Computed values

Hf2TcAl in Fm-3m by r2SCAN -> heat of formation -0.45 eV atom⁻¹
orthorhombic potassium aurate in Cmcm by r2SCAN -> heat of formation -0.91 eV atom⁻¹
BeV2O6 in C2 by r2SCAN+rVV10 -> heat of formation -2.58 eV atom⁻¹
Cs2KSc3Hf2S10 in Cm by r2SCAN+rVV10 -> heat of formation -2.00 eV atom⁻¹